Calculations on an O atom (bonded to 1 In and 2 Ga; 3.92 Å from the defect) at an O vacancy (charge 0; the missing O was bonded to 3 Ga; nearest metals Ga at 1.5 Å, Ga at 1.5 Å, Ga at 3.4 Å, Ga at 3.7 Å and Ga at 3.7 Å) in amorphous In-Ga oxide (In:Ga = 1:5) with HSE06 on r2SCAN geometries (remark: such values missed their lab check; a learned potential made the glass; includes a lasting rearrangement of the glass) yield a ¹⁷O QCC (C_Q) of 5.59 MHz.
Calculations on a C atom (in C6H18N3Ti; bonded to 3 H and N; C-N 1.47 Å; one of 5 alike) of the adsorbed product of the step Ti(NMe2)4 → Ti(NMe2)3* + NMe2* on AlN(101̄0) (clean surface) (coverage 1.08 × 10¹⁴ cm⁻²) with r2SCAN ΔSCF on r2SCAN+rVV10 geometries (remark: its lab check passed, but had no case like this; the product may have lower forms) yield a C 1s binding energy (referenced to the vacuum level of the adsorbate-free surface, calibrated to one measured line) of 290.84 eV.
With r2SCAN ΔSCF, we obtain for an O atom (neighbours Ga at 1.93 Å (which has 4 O), Zn at 1.93 Å (4 O), In at 2.10 Å (5 O), Zn at 2.34 Å (5 O); H at 2.04 Å; 1.78 Å from the defect) at an O vacancy with one H 3.7 Å away (charge -1; as H on metal; the missing O was bonded to 1 In, 1 Ga and 2 Zn; the metals nearest to the vacant site are Ga at 1.2 Å, Ga at 1.7 Å, Ga at 2.8 Å, Zn at 3.0 Å and In at 3.3 Å) in a-InGaZnO₄ (cooling rate 3 K/ps) (remark: not checked against measurements; a learned potential made the glass; it may ionize in a larger cell; metals trap two of the electrons, and in HSE06 such forms are almost never as stable as charge +1; without the cell's charged background, about 0.2 eV higher per unit of positive charge) an O 1s core-level binding energy shift relative to the O average in the defect-free film of -0.72 eV.
Calculations on a Si DB with three O nearest neighbours near the interface of SiO₂/4H-SiC, polar faces (4.6 Å into the amorphous SiO2 from interface 1, the Si face, (0001), of 4H-SiC against SiO2, total charge 0, reaction: Si-H + H2S → Si-SH + H2) with RPBE + transition-state theory with a kT/h prefactor (remark: one path at one site in one model; an end point may not be fully relaxed; not checked against measurements) yield an order of magnitude, log10(k/s⁻¹), of the forward rate with zero-point vibrational energy correction at 125 °C of -7.2 and an order of magnitude, log10(k/s⁻¹), of the forward rate with zero-point vibrational energy correction at 400 °C of 1.3.
Calculations on near-interface O vacancy in Al₂SiO₅/GaN(0001) (amorphous Al₂SiO₅ on GaN(0001) (Ga face), interface no. 1, 2.6 Å from the interface into the Al₂SiO₅, site with 2 Si nearest neighbours) with HSE06 (remark: one site in one model) yield a net spin magnetic moment in charge state 0 of 0.00 Bohr magnetons and a minimum silicon–silicon separation across the vacancy in the 0 charge state of 2.53 Å.
With rev-vdW-DF2 on r2SCAN+rVV10 geometries, we obtain for the reaction Si-C + H2S → Si-SH + H-C of one molecule with one Si-C bond in SiOCN glass (H atomic fraction 11%, model stoichiometry Si₄₀O₄₀N₁₈C₁₀H₁₄) (at a 1.98 Å bond chosen for low transition-state and product energies, attacked Si: 2 O + 1 N + 1 C, leaving C: 2 H + 2 Si at 97°, 109° and 140° to the bond) (remark: barely checked against measurements; the glass is a bond-switching model; probably about 0.2 eV too low, to judge by coupled cluster on molecules) a transition-state energy above the molecule's lowest state beside the bond of 1.06 eV.
With r²SCAN, we obtain for a Ga atom (bonded to 4 O; to 5 O without the defect; 2.88 Å from the defect) at an O vacancy (charge 0; the missing O was bonded to 3 Ga; nearest metals Ga at 1.3 Å, Ga at 1.8 Å, Ga at 2.9 Å, Zn at 3.4 Å and Ga at 3.5 Å) in amorphous Ga-Zn oxide (Ga:Zn = 2:1) (remark: not checked against measurements; a learned potential made the glass; includes a lasting rearrangement of the glass; with the core hole its sign may differ) an initial-state Ga 1s core-level shift (CLS) from the mean Ga binding energy in the defect-free film of 0.21 eV and a Ga 1s binding energy shift in the initial-state approximation, relative to the same atom without the defect of 0.12 eV.
Calculations on layered hexagonal (held flat) AlN with Y on 16.7% of the cation sites, with the dopants filling whole columns along c (stress-free, Al40Y8N48 cell) with r2SCAN+rVV10 yield a mean q_B(Al) of 2.51 e, a mean q_B(Y) of 1.97 e and a mean q_B(N) of -2.42 e.